DFT results

Within WC, monoclinic Au₃Sn₆Bi₂Sb (C2/m, #12) (remark: doubtful: it includes the strain energy of another functional's geometry) is found to have an energy of mixing from AuSn2Sb and AuSn2Bi in the R-3m structure of 1.201 meV/atom.